Simulation summary

| formula | system | method | remark | intersite spread in the chemical shift of the O 1s photoelectron binding energy (1σ, 19 sites) [eV] |
|---|---|---|---|---|
| InGaZnO4 quenched into the amorphous state at 3 K ps⁻¹ | O atom (of those within 4 Å) whose 1s level changes most at an O vacancy holding one H (charge -1; with two electrons trapped on metals) | LAK ΔSCF on r2SCAN geometries | not checked against measurements; a learned potential made the glass; some sites may ionize in a larger cell; some sites include a lasting rearrangement of the glass; most sites are probably less stable than at charge +1 | 0.43 |